[r²SCAN+SOC] LiBeN (P2_1/c), electrons: Seebeck coefficient at 900 K (doping 1e+18 per cm³) = -573 μV/K, Seebeck coefficient at 900 K (doping 1e+19 per cm³) = -376 μV/K, Seebeck coefficient at 900 K (doping 1e+20 per cm³) = -189 μV/K